Calculated properties

Compound	System	Theory	Remark	Result
gaseous GeH(CF3)	name: hydrido(trifluoromethyl)germanium	PBE0-D3(BJ)//ωB97X-D3(BJ)	not checked against measurements	IP_vert 9.88 eV; adiabatic IP 9.28 eV; vertical electron affinity EA_v 1.65 eV; adiabatic electron affinity EA_ad 1.76 eV; VDE (anion) 1.85 eV
reaction Mo(PhEt)2* + O* → Mo(cyclo[C(CHCH3)CHCHCHCHCH])(PhEt)* + OH* on Mo(110) precovered with 4.6 O per nm²	1.75 nm² cell, PhEt: ethylbenzene	rev-vdW-DF2	-	C–H distance in the transition state, breaking bond 1.50 Å; r(H···O) of the newly forming bond in the transition structure 1.20 Å; magnitude of the imaginary frequency at the transition state in the rigid-slab approximation 1245 cm^-1; net adsorbate charge at the transition state from Bader analysis -1.57 e; E_ZPE(TS) − E_ZPE(IS) -0.18 eV
interstitial Cl in amorphous Ga-Zn oxide (Ga:Zn = 2:1)	at a site where it rests at charge -1 as a chloride ion, with Cl bonded to Zn at 2.29 Å, Ga at 2.42 Å, Fermi level at the conduction band minimum, against ½Cl2	HISS	a learned potential made the glass; not checked against measurements; one site in one model	formation energy of the defect in the -1 charge state -1.61 eV
loss of I⁻ from InFI on gas-phase electron attachment to leave neutral InF	-	ωB97M-V//ωB97X-D3(BJ)	not checked against measurements	thermochemical onset at 0 K -2.26 eV